Simulation summary

Calculations on Sr2ZrSnO6 (P21/c) with rigid-ion Morse (force field) (remark: without LO-TO splitting) yield a maximum zone-center phonon frequency (no LO-TO splitting) of 890 1/cm.